Simulation summary

BaRuN3 (Cmcm) was studied in DFT-PBEsol, where its density of states within about 0.2 eV of the Fermi level equals 0.325 states/eV per atom and its energy relative to the Pmc21 structure equals -55.90 meV/atom.

GdCoSn2 (Cmmm) was studied in DFT-PBEsol, where its density of states within about 0.2 eV of the Fermi level equals 0.633 states/eV per atom, its spin polarisation near the Fermi level equals -15.15 % and its largest spin moment on one atom equals 6.769 μB.